When a defect pair of F replacing C and vanadium replacing Si in 4H-SiC (4H polytype, charge +3, spin 1/2, on the quasi-cubic site of C and the quasi-cubic site of Si, about C1 symmetry, nucleus: C with 3 Si at 1.86 to 1.92 Å and 1 V at 1.89 Å, 1.89 Å from the atom with the most spin) is calculated with PBEsol on HSE06 geometries, the isotropic ¹³C hyperfine coupling a is -11.4 MHz, the axial ¹³C hyperfine coupling b (A∥ = a + 2b) is -1.09 MHz and the net spin on the atom (in its Voronoi cell) is -0.020 electrons.